Simulation summary

PBEsol on r²SCAN+rVV10 geometries gives perovskite-type BaTiO<sub>3</sub> with 1 Mg on the Ti sublattice and 1 vacancy on the O sublattice per 8 formula units (lowest-energy configuration found, zero stress, space group Cm, pseudocubic axes with a ≤ b ≤ c) (remark: not checked against measurements) a site-averaged aa component of the Mg Born effective charge tensor of 2.89 e, an average Born dynamical charge of Mg along b of 2.89 e, an avg. Mg Born effective charge (BEC, cc component) of 1.95 e, a site-averaged aa component of the O Born effective charge tensor of -2.95 e, an average Born dynamical charge of O along b of -2.95 e and an avg. O Born effective charge (BEC, cc component) of -2.74 e.